First-principles data

We ran r2SCAN+rVV10 on the reaction Al(CH3)3(g) → Al(CH3)2* + CH3* (dissociative adsorption; Al(CH3)2 goes to the Ga rest atom and CH3 to the Ga adatom) at an adatom and the nearest rest atom (bare Ga and bare Ga) on GaN(0001)-(2×2)-Ga_ad, clean surface (1.05 nm² cell) (remark: the saddle covers only a later part of the step) and found that its Bader charge of the reacting Al atom at the transition state is 2.09 e and its Bader charge of the reacting C atom at the transition state is -0.43 e.

We ran HSE06 on r2SCAN geometries on a Zn atom (bonded to 4 O; 3.80 Å from the defect) at interstitial H (charge -1; as a hydroxyl; nearest metals In at 2.6 Å, In at 2.7 Å, Ga at 2.8 Å, In at 2.8 Å and In at 3.0 Å) in amorphous InGaZnO$_4$ quenched at 270 K/ps (remark: such values missed their lab check; a learned potential made the glass; metals trap two of the electrons, and in HSE06 such forms are almost never as stable as charge +1; includes a lasting rearrangement of the glass) and found that its quadrupole coupling C_Q of ⁶⁷Zn is 22.4 MHz.

When the Σ5 (430)/(100)[001] asymmetric tilt grain boundary in CsCl-type RhAl is calculated with GGA-PBEsol (remark: not checked against measurements), the work of separation is 3.38 J/m².

We ran ωB97M-V//ωB97X-D3(BJ) on gaseous Ru(dmbd)(CO) (name: carbonyl(2,3-dimethylbutadiene)ruthenium) and found that its ground-state spin multiplicity is 1.

When the band of the C-H stretch of CH3 bonded to N (mixed with the symmetric C-H stretch of CH3 bonded to Si; the 2nd highest in wavenumber of 3 such; one mode per cell) at the reacting site after the step SiMe3(NMe2) → SiMe3* + NMe2* on HfO$_2$(-111) (monoclinic, clean surface) (1.3 nm² cell) is calculated with rev-vdW-DF2 (remark: the product may have lower forms), the mean length of the stretching bonds is 1.104 Å.

When HfCp2Me2 adsorbed on Si(100)-(2×1), with one OH and one H on each dimer, and every OH on the same side of the row (coverage 0.85 per nm², intact) is calculated with r2SCAN+rVV10, the deformation energy of the surface is 0.11 eV, the deformation energy of the adsorbate is 0.03 eV, the interaction energy of the deformed adsorbate and surface is -0.89 eV and the nonlocal dispersion term of the adsorption energy is -0.46 eV.

When the reaction [C7H5O]* + Ru(tmm)(CO)3 → [C7H5O]Ru(tmm)(CO)2* + CO (Ru(tmm)(CO)3 = tricarbonyl(trimethylenemethane)ruthenium) at a full inhibitor layer of benzaldehyde (bound by benzaldehyde → C7H5O* + ½ H2; 2.5 per nm²) on bare Ru(0001) (1.57 nm² cell, gas at 10 Pa) is calculated with transition-state theory on rev-vdW-DF2//r2SCAN+rVV10 (remark: not checked against measurements; an unconfirmed saddle; with estimated vibrations), the Arrhenius activation energy of the reaction from the adsorbed state (250 °C) is 1.68 eV, the log10 of the rate constant of the reaction from the adsorbed state in s⁻¹ (250 °C) is -3.8, the log10 of the reverse rate constant in s⁻¹ (250 °C) is 8.1 and the log10 of the reaction probability per collision (250 °C) is -16.5.

We ran HSE06 (partly with r2SCAN force constants) + T-matrix and Boltzmann transport on P$_\text{O}$ in α-alumina (#167) (charge +5, P relaxed off the site, like an interstitial beside a vacancy, no free-carrier scattering, 1e20 defects/cm³) (remark: the same calculation in r2SCAN missed its lab check on dopants that give free carriers; the defect's scattering is probably a little low) and found that its mean phonon-defect scattering rate (2 THz) is 5.4 ns⁻¹, its mean phonon-defect scattering rate (3 THz) is 41 ns⁻¹, its mean phonon-defect scattering rate (4 THz) is 350 ns⁻¹, its mean phonon-defect scattering rate (6 THz) is 380 ns⁻¹, its mean phonon-defect scattering rate (8 THz) is 330 ns⁻¹ and its mean phonon-defect scattering rate (12 THz) is 320 ns⁻¹.

When the reaction HfCp2Me2 → Hf(C5H5)Me2* + C5H5* (HfCp2Me2 = bis(cyclopentadienyl)dimethylhafnium) on clean TiN (100) facet (1.16 nm² cell, gas at 10 Pa) is calculated with transition-state theory on optB88-vdW//r2SCAN+rVV10 (remark: r2SCAN+rVV10 missed its lab check on sticking probabilities; the product can fall back, so it assumes a further step that takes 1 s), the log10 of the net rate per site in s⁻¹, ignoring competing reactions (150 °C) is -5.9, the log10 of the net rate per site in s⁻¹, ignoring competing reactions (250 °C) is -5.4, the log10 of the net rate per site in s⁻¹, ignoring competing reactions (350 °C) is -6.4 and the log10 of the net rate per site in s⁻¹, ignoring competing reactions (450 °C) is -7.5.

We ran CCSD(T)//PBE0-D3(BJ) on the gas-phase reaction RuCp2 + H2O → RuCp(OH) + CpH (remark: not checked against measurements) and found that its reaction enthalpy at 298 K is 283.3 kJ/mol.

We ran r2SCAN+rVV10 on the reaction FC6H4NH2 → C6H5FN* + H* (by N-H scission, opening one of the surface's Si-O bonds) on a-SiO$_2$ slab with 4.1 surface OH per nm² (1.45 nm² cell) (remark: one patch of a glass that a learned potential made; the slab has a lower form) and found that its Bader charge of the reacting Si atom at the transition state is 3.29 e, its Bader charge of the reacting O atom at the transition state is -1.59 e, its Bader charge of the reacting N atom at the transition state is -1.40 e and its Bader charge of the reacting H atom at the transition state is 0.53 e.

When a pair of neutral Ga and Pt atoms in vacuum (lowest electronic state found, relative to the separate atoms) is calculated with scalar-relativistic LDA (remark: not checked against measurements; lacks spin-orbit coupling, which matters here), the interaction energy (1 Å apart) is 181.5 eV, the interaction energy (1.1 Å apart) is 113.0 eV, the interaction energy (1.2 Å apart) is 69.16 eV, the interaction energy (1.3 Å apart) is 41.47 eV, the interaction energy (1.4 Å apart) is 23.86 eV and the interaction energy (1.5 Å apart) is 12.63 eV.

We ran rev-vdW-DF2 on the reaction Mo((CH3)3CN)2(N(CH3)2)2* + O* → Mo(CH3C(CH2)(CH3)N)((CH3)3CN)(N(CH3)2)2* + OH* on Mo(110) precovered with 9.1 O per nm² (1.75 nm² cell) and found that its C-H distance in the transition state (breaking bond) is 1.46 Å, its H-O distance in the transition state (forming bond) is 1.22 Å, its magnitude of the transition state's imaginary frequency (rigid slab) is 1312 cm-1, its net Bader charge on the adsorbate in the transition state is -1.64 e and its zero-point correction to the forward barrier is -0.14 eV.

When layered hexagonal AlN (constrained planar) with 8.33% of the cations replaced by Y in complete columns along the c axis (stress-free, Al44Y4N48 cell) is calculated with r²SCAN (remark: not checked against measurements), the lattice constant a is 3.333 Å and the lattice constant c is 4.322 Å.

We ran optB88-vdW//rev-vdW-DF2 on Ru(CO)$_5$ on the Al-terminated (100) surface of RuAl (remark: the same calculation in rev-vdW-DF2 missed its lab check) and found that its adsorption energy (negative if bound) is -2.15 eV and its formation energy (against Ru(s), CH4(g), H2O(g) and H2(g)) is 7.68 eV.

We ran ωB97M-V//ωB97X-D3(BJ) on the gas-phase dissociation SiF4(NH3) → SiF4 + NH3 (remark: not checked against measurements) and found that its bond dissociation energy at 0 K is 0.32 eV.

When a pair of neutral Mg and Sr atoms in vacuum (lowest electronic state found, head-on collision, by centre-of-mass energy) is calculated with scalar-relativistic PBE0 (remark: not checked against measurements), the distance of closest approach (at 1000 eV) is 0.4922 Å and the distance of closest approach (at 3000 eV) is 0.3206 Å.

We ran ωB97M-V//ωB97X-D3(BJ) on gaseous ZnMe(O2CH) (name: (formato)(methyl)zinc) and found that its Zn 4s share of the extra electron's orbital in the relaxed anion is 47 %, its C 2p share of the extra electron's orbital in the relaxed anion is 13 %, its C 2s share of the extra electron's orbital in the relaxed anion is 4 %, its O 2p share of the extra electron's orbital in the relaxed anion is 4 %, its share of the extra electron's orbital in the relaxed anion that lies outside the free atoms' occupied shells is 29 % and its root-mean-square radius of the extra electron's orbital in the relaxed anion is 2.3 Å.

When gaseous WH5 (name: tungsten pentahydride) is calculated with binary-encounter-Bethe (BEB) theory on Hartree-Fock orbitals with an ωB97M-V threshold (remark: not checked against measurements; Hartree-Fock's electronic state may differ from DFT's), the total electron-impact ionization cross section at 10 eV is 0.0949 Å², the total electron-impact ionization cross section at 12 eV is 0.271 Å², the total electron-impact ionization cross section at 15 eV is 1.35 Å², the total electron-impact ionization cross section at 20 eV is 3.45 Å², the total electron-impact ionization cross section at 30 eV is 5.93 Å² and the total electron-impact ionization cross section at 50 eV is 7.44 Å².

We ran detailed balance with unit sticking on r2SCAN+rVV10//rev-vdW-DF2 on AlCl3* on Al/Sc-terminated Al3Sc(111) (remark: the same calculation in rev-vdW-DF2 missed its lab check on binding energies) and found that its log10 of the desorption rate constant in s⁻¹ (200 °C) is -3.1, its log10 of the desorption rate constant in s⁻¹ (300 °C) is 0.1 and its log10 of the desorption rate constant in s⁻¹ (400 °C) is 2.4.

We ran LDA on tetragonal (P42/nmc) HfO2 with Al on 6.25% of the cation sites, Ti on 3.12% of the cation sites and compensating vacancies on 1.56% of the O sites (stress-free, one quasi-random Hf29Al2TiO63 cell) (remark: not checked against measurements; the tetragonal cell is distorted, and is tetragonal only on average) and found that its shortest edge of the pseudocubic cell is 4.992 Å, its middle edge of the pseudocubic cell is 5.005 Å and its longest edge of the pseudocubic cell is 5.108 Å.

When dissociative electron capture by In(SiCl$_3$)Cl$_2$ in the gas phase giving InCl$_2$ + SiCl$_3$⁻ is calculated with PBE0-D3(BJ)//ωB97X-D3(BJ) (remark: not checked against measurements), the thermochemical threshold energy at 0 K is -0.37 eV.

When the reaction N-H* + SiMe3Cl → N-SiMe2Cl* + CH4 (first ligand exchange) on β-Si$_3$N$_4$(0001) surface with 6.0 NH$_2$/nm² and 6.0 NH/nm² (1.50 nm² cell) is calculated with r2SCAN+rVV10, the Bader charge of the reacting N atom at the transition state is -1.88 e, the Bader charge of the reacting H atom at the transition state is 0.40 e, the Bader charge of the reacting Si atom at the transition state is 2.96 e and the Bader charge of the reacting C atom at the transition state is -0.49 e.

We ran r2SCAN on PBEsol geometries on randomly placed Co vacancies in CoSi2 (Fm-3m) (12.1 per 100 lattice sites, or 36% of the Co sites) and found that its density of states at the Fermi level is 0.25 states/(eV atom).

When HCOO* → CO$_2$* + H* on Rh(111) is calculated with r2SCAN+rVV10//rev-vdW-DF2 (remark: the same calculation in rev-vdW-DF2 missed its lab check; the slab's lower magnetic state isn't used), the activation barrier from the adsorbed reactant is 0.80 eV.

We ran r2SCAN-D4/SMD//B3LYP-D4 on HF-mediated Si–Ge bond scission in the SiGe model cluster Si(SiH$_3$)$_2$(OH)-GeH$_3$ in water (3 further explicit waters, etchant at 1 mol/L, associative path) (remark: this method missed its lab check; the change with temperature is unreliable; ωB97M-V's barriers for Ge and SiGe are far above those from measured etch rates) and found that its log10 of the Eyring rate per bond in s⁻¹ (80 °C, 1 mol/L of etchant) is 0.4.

We ran ωB97M-V//PBE0-D3(BJ) on the gas-phase reaction La(NiPr2)3 → La(NHiPr)(NiPr2)2 + propene (remark: not checked against measurements) and found that its reaction enthalpy at 298 K is 82.1 kJ/mol, its Gibbs energy of reaction at 298 K and 1 bar is 24 kJ/mol, its Gibbs energy of reaction at 500 K and 1 bar is -18 kJ/mol and its Gibbs energy of reaction at 700 K and 1 bar is -59 kJ/mol.

When gaseous ZrHCl3 (name: trichlorohydridozirconium) is calculated with PBE0-D3(BJ)//ωB97X-D3(BJ) (remark: not checked against measurements), the vertical ionization energy is 11.22 eV, the adiabatic ionization energy (the cation is rearranged) is 9.78 eV, the vertical electron affinity is 1.02 eV, the adiabatic electron affinity is 1.46 eV and the anion vertical detachment energy is 1.96 eV.

We ran B3LYP-D4/C-PCM with no outer waters on [NiF$_2$(H$_2$O)$_4$]⁰(aq) (octahedral, triplet) and found that its highest harmonic wavenumber is 3823 cm-1.

We ran harmonic transition-state theory on rev-vdW-DF2 on the reaction cyclo[CH(SiI3)CHCHCHCH]* → cyclo[CH(SiI2)CHCHCHCH]* + I* on Si-terminated hexagonal MoSi2(10-11) (remark: this method missed its lab check on barriers) and found that its log10 of the forward rate constant in s⁻¹ (200 °C) is 6.7, its log10 of the forward rate constant in s⁻¹ (300 °C) is 7.7, its log10 of the forward rate constant in s⁻¹ (400 °C) is 8.5 and its log10 of the reaction probability per collision from the gas (300 °C) is 0.0.

When the reaction Si2H6(g) → SiH3* + SiH3* (dissociative adsorption) at the two atoms of one dimer (bare Ge and bare Ge) on otherwise H-covered Si(001) with a (2×1) reconstruction (2.36 nm² cell) is calculated with r2SCAN+rVV10 (remark: not checked against measurements), the adsorption energy before reaction (negative if bound) is -0.43 eV and the reaction energy (from the separated reactants to the product) is -2.25 eV.

We ran transition-state theory on CCSD(T)//PBE0-D3(BJ) with Lindemann falloff on the gas-phase reaction BHCl2 → BCl + HCl (remark: the same calculation in ωB97M-V missed its lab check on main-group rates) and found that its log10 of the rate constant in s⁻¹ (300 °C, in 100 Pa of N2) is -20.3.